Within PBEsol, monoclinic AlTa2Nb4 [C2/m] is found to have a mean atomic volume of 17.3 Å³ per atom.